Calculated properties

| formula | space group | theory | elongation of the equilibrium morphology | particle flatness (Wulff model) | area fraction of the dominant facet family in the Wulff shape [%] | area-weighted mean surface energy from the Wulff construction [J/m^2] | energy of formation for a particle 5 nanometres in size [eV per atom] | particle sphericity from the Wulff construction |
|---|---|---|---|---|---|---|---|---|
| usovite (Ba<sub>2</sub>CaMgAl<sub>2</sub>F<sub>14</sub>) | - | r2SCAN+rVV10 | 1.28 | 1.12 | 60 | 0.69 | -4.044 | 0.876 |
| Rb3Nb(O2)4 | I-42m | r2SCAN+rVV10 | 1 | 1.09 | 53 | 0.46 | -1.522 | 0.94 |
| Sb<sub>4</sub>As<sub>3</sub>Se | No. 6 | r2SCAN+rVV10 | 1.06 | 1.23 | 34 | 0.343 | 0.080 | 0.90 |
| δ-molybdenum mononitride | No. 186 | r2SCAN meta-GGA | 1.07 | 1 | 49 | 2.38 | -0.326 | 0.96 |